According to r2SCAN on r2SCAN+rVV10 geometries, one HF molecule in compacted amorphous SiO₂ (remark: not checked against measurements; the glass is a bond-switching model; in some cells a lower path may be missing) has a barrier to permeation (highest point of the easiest path through the glass, relative to the free gas, median over 5 cells) of 0.72 eV and a barrier to diffusion (highest point of the easiest path through the glass, relative to the lowest site, median over 5 cells) of 1.03 eV.
According to DFT-PBEsol, Cd_{Co} in fluorite-type cobalt disilicide (remark: not checked against measurements) has a change in formation energy at a hydrostatic volume change of -1.5% of 286 meV, a change in formation energy at a hydrostatic volume change of +1.5% of -280 meV, a change in formation energy at -2% biaxial strain in the (001) plane of 248 meV, a change in formation energy at +2% biaxial strain in the (001) plane of -346 meV, a change in formation energy at -1% strain under uniaxial stress along [100] of 41 meV and a change in formation energy at +1% strain under uniaxial stress along [100] of -50 meV.
According to r2SCAN + T-matrix and Boltzmann transport, Se_{P} in zincblende indium(III) phosphide (F4̄3m) (charge +1, no free-carrier scattering) (remark: this method missed its lab check on dopants that give free carriers; the defect's scattering is probably a little low) has a lattice thermal conductivity at 300 K (1e17 defects/cm³) of 64.1 W/(m K), a lattice thermal conductivity at 300 K (1e18 defects/cm³) of 63.0 W/(m K), a lattice thermal conductivity at 300 K (1e19 defects/cm³) of 55.3 W/(m K), a lattice thermal conductivity at 300 K (1e20 defects/cm³) of 34.3 W/(m K) and a lattice thermal conductivity at 300 K (1e21 defects/cm³) of 15.9 W/(m K).
According to scalar-relativistic Hartree-Fock, the isolated neutral Cr–Hf diatomic system (lowest electronic state found, relative to the separate atoms) (remark: not checked against measurements; lacks spin-orbit coupling, which matters here) has an interaction energy (1 Å apart) of 129.4 eV, an interaction energy (1.1 Å apart) of 80.88 eV, an interaction energy (1.2 Å apart) of 52.02 eV, an interaction energy (1.3 Å apart) of 33.86 eV, an interaction energy (1.4 Å apart) of 22.60 eV and an interaction energy (1.5 Å apart) of 15.31 eV.
At the r2SCAN-D4//ωB97X-D3(BJ) level, the gas-phase dissociative ionization e⁻ + Ru(allyl)(CO) → Ru(CO) + allyl⁺ + 2 e⁻ (remark: not checked against measurements) shows a thermochemical threshold energy at 0 K of 11.09 eV.
At the rev-vdW-DF2 on r2SCAN+rVV10 geometries level, one CH4 molecule in porous organosilicate glass (SiCOH) with two methyl groups to three Si (modelled as Si27C18O45H54) (at one cell's bottleneck, centred 2.39 Å from the nearest atom of the undisturbed glass, closest contact H to O 2.29 Å) (remark: not checked against measurements; the glass is a bond-switching model; a lower path may be missing; the top is approximate, as no saddle converged) shows a barrier to permeation (highest point of the easiest path through the glass, relative to the free gas) of -0.09 eV and a barrier to diffusion (highest point of the easiest path through the glass, relative to the lowest site) of 0.16 eV.
At the ωB97M-V/SMD//B3LYP-D4 with no outer waters level, [Ge(C₄H₃O₆)(OH)₃]²⁻(aq) (trigonal bipyramidal, singlet, ligand bound by 1 alcohol O and 1 carboxyl O, protonated at alcohol O; ligand, in any protonation state: L-tartrate) shows a HOMO energy of -9.576 eV, a LUMO energy (may be a diffuse state) of 0.766 eV, a continuum solvation energy of -794.8 kJ/mol and a dipole moment (about the center of mass) of 12.70 D.
At the r2SCAN+rVV10 level, a (100) superlattice of rutile TiO2 and HfO2 (2 and 1 cation planes in turn, stress-free, space group Pnn2) (remark: not checked against measurements; the rutile cell can't hold a distortion that may lower it) shows a mean bond length of Ti of 1.951 Å, a shortest bond of Ti of 1.870 Å, an effective coordination number of Ti of 5.6, a largest displacement of Ti from its ideal site of 0.16 Å, a mean bond length of Hf of 2.064 Å and a shortest bond of Hf of 2.048 Å.
At the rev-vdW-DF2 on r2SCAN+rVV10 geometries level, one Au adatom on free-standing graphene with a ring vacancy, i.e. six atoms of one hexagon missing (remark: the same calculation in r2SCAN+rVV10 missed its lab check) shows a binding energy (at its deepest site, against the free atom, positive if bound) of 6.13 eV and an energy relative to an adatom on the pristine sheet (at its deepest site) of -5.76 eV.
According to r2SCAN on HSE06 geometries, Cu_{Ti} in anatase titania (charge -1, spin 1, about D2d symmetry, nucleus: Ti with 6 O at 1.87 to 1.98 Å, 3.74 Å from the atom with the most spin, mean of 4 alike) (remark: hardly checked against measurements for such a metal; in a test radical the isotropic part was over 25% off the all-electron value) has an isotropic ⁴⁷Ti hyperfine coupling a of -2.23 MHz and an axial ⁴⁷Ti hyperfine coupling b (A∥ = a + 2b) of -0.50 MHz.
At the DFT-r2SCAN level, a Si dangling bond with three C neighbors and an added H atom near the polar 4H-SiC/SiO₂ interface in model 2 (0.8 Å into the 4H-SiC from interface 1, the Si face, (0001), of 4H-SiC against SiO2) (remark: one site in one model; this method missed its lab check) shows a Si-H bond length (charge state 0) of 1.467 Å, a harmonic Si-H stretch wavenumber (charge state 0) of 2335 cm-1, an anharmonic Si-H stretch wavenumber (charge state 0) of 2278 cm-1, a harmonic Si-D stretch wavenumber (charge state 0) of 1680 cm-1 and an anharmonic Si-D stretch wavenumber (charge state 0) of 1650 cm-1.
At the binary-encounter-Bethe (BEB) theory on Hartree-Fock orbitals with an ωB97M-V threshold level, gaseous HfH (name: hafnium monohydride) (remark: not checked against measurements; its ionization threshold is unsure; Hartree-Fock's electronic state may differ from DFT's) shows an electron-impact ionization rate coefficient (Maxwellian electrons, kT = 2 eV) of 1.6e-15 m³/s, an electron-impact ionization rate coefficient (Maxwellian electrons, kT = 3 eV) of 7.1e-15 m³/s, an electron-impact ionization rate coefficient (Maxwellian electrons, kT = 5 eV) of 2.7e-14 m³/s and an electron-impact ionization rate coefficient (Maxwellian electrons, kT = 10 eV) of 8.5e-14 m³/s.
At the scalar-relativistic r2SCAN level, an isolated pair of neutral H and Bi atoms (lowest electronic state found, spin-unrestricted) shows an expectation value of S² (0.07 Å apart) of 2.01, an expectation value of S² (0.1 Å apart) of 2.01, an expectation value of S² (0.125 Å apart) of 2.01, an expectation value of S² (0.15 Å apart) of 2.01, an expectation value of S² (0.2 Å apart) of 2.01 and an expectation value of S² (0.25 Å apart) of 2.01.
According to optB88-vdW//rev-vdW-DF2, Al(CH₃)F(a) → Al(CH₃)(a) + F(a) on IrAl(110)-Al/Ir (remark: this method puts whole depositions too far uphill) has a reaction energy (each species adsorbed separately) of 0.82 eV.
According to ωB97M-V//r2SCAN+rVV10, the reaction O-H* + HfI4 → O-HfI3* + HI (first ligand exchange) on hydroxylated monoclinic HfO₂(1̄11) surface with terminal and bridging OH densities of 2.3 and 2.3 nm⁻², respectively (1.31 nm² cell) (remark: not checked against measurements; other bonds change too) has an adsorption energy before reaction (negative if bound) of -3.28 eV.
According to DFT-r2SCAN, Ti_{W} in 2H-tungsten(IV) selenide (2H polytype, at the measured lattice, charge -2) has a Bader charge of Se (mean over 6 atoms 2.5 Å from the defect's centre) of -0.66 e, a Bader charge of W (mean over 6 atoms 3.3 Å from the defect's centre) of 1.05 e and a Bader charge of Se (mean over 3 atoms 4.1 Å from the defect's centre) of -0.57 e.
According to HSE06-D3(BJ) on r2SCAN+rVV10 geometries, an antiparallel bilayer of CdI2-type PbCl2 on InSe in AbbA CbA stacking (sites lettered from the bottom, anions in capitals, strained to a common lattice) (remark: not checked against measurements) has an electrostatic potential step (vacuum above minus below) of 77.5 mV.
At the HSE06-D3(BJ)//r2SCAN+rVV10 level, the etch step (*Si)SiF3 + H2O(g) → *SiH + SiF3(OH)(g) (H2O breaking the last Si-Si back bond; once the site has reacted with 2 F2) on Si(100)-2×1 with the dangling bond of every dimer atom saturated by one F (1.18 nm² cell) (remark: r2SCAN+rVV10 missed its lab check on barriers; a higher saddle may lie on the way; may include the relief of strain in an etched pit; the saddle covers only a later part of the step; the saddle covers only part of the step) shows a reverse barrier (from the adsorbed products) of 1.89 eV.
At the r2SCAN+SOC + Boltzmann transport with a constant mean free path level, LiCa₂Ge₃ (Pnnm) (r2SCAN structure, axes c < a < b) (remark: the same calculation in r2SCAN missed its lab check; so anisotropic that a polycrystal's value can lie far from the mean; numerically unsure, as it hardly conducts in one direction) shows an ordinary weak-field Hall coefficient at 295 K (negative if electron-like) (field along a) of 0.786 ×10⁻¹⁰ m³/C, an ordinary weak-field Hall coefficient at 295 K (negative if electron-like) (field along b) of 13.8 ×10⁻¹⁰ m³/C, an ordinary weak-field Hall coefficient at 295 K (negative if electron-like) (field along c) of 12.7 ×10⁻¹⁰ m³/C and an ordinary weak-field Hall coefficient at 295 K (negative if electron-like) (averaged over directions) of 9.11 ×10⁻¹⁰ m³/C.
According to ωB97X-D3(BJ), the gas-phase abstraction TaF5 + SiH3 → TaF4 + SiH3F has an activation entropy at 298 K and 1 bar (from separated reactants, doublet path) of -147.5 J/(mol K) and a zero-point contribution to the activation enthalpy (from separated reactants, doublet path) of 8.7 kJ/mol.
According to DFT-r2SCAN, a Zn atom (bonded to 5 O at 2.00 to 2.33 Å) in amorphous ternary oxide containing indium and zinc in a mole ratio of 1 to 2 (defect-free, quenched sample 1) (remark: such values missed their lab check; a learned potential made the glass) has a quadrupole coupling C_Q of ⁶⁷Zn of 22.1 MHz and a field-gradient asymmetry η of 0.54.
According to DFT-HSE06, the C_{N}–C_{Si} complex in beta-trisilicon tetranitride (P6₃/m) (charge 0, spin 1/2, on the N site with 3 Si at a mean 1.73 Å, about Cs symmetry, nucleus: N with 3 Si at 1.73 to 1.74 Å, 2.85 Å from the atom with the most spin, mean of 2 alike) has an isotropic ¹⁴N hyperfine coupling a of 6.01 MHz, an axial ¹⁴N hyperfine coupling b (A∥ = a + 2b) of 2.96 MHz, a quadrupole coupling eQVzz/h of ¹⁴N of -2.00 MHz, a field-gradient asymmetry η of 0.05, a net spin on the atom (in its Voronoi cell) of 0.053 electrons and a net s spin on the atom (in its PAW sphere) of 0.003 electrons.
At the HSE06 ΔSCF on r2SCAN+rVV10 geometries level, an N atom (bonded to 2 C and Si, and to Al of the surface) of intact adsorbed SiH3(NiPr2) on amorphous Al₂O₃ surface at a coverage of 7.2 F atoms per nm² (coverage 0.90 per nm²) (remark: not checked against measurements; one small patch, and a learned potential made the glass; the surface is metastable, as it has a lower form; a bond of the surface opens) shows a core-level N 1s binding-energy shift (relative to N bonded to 2 C and Si in gaseous SiH3(NiPr2)) of 2.40 eV.
At the DD-PBE0 level, interstitial H in amorphous InGaZnO4 of low density (5.24 g/cm³) (mean over samples) (remark: a learned potential made the glass; the activation energy is too high, to judge by measurements) shows a long-range migration barrier from the deepest site (charge +1) of 1.38 eV.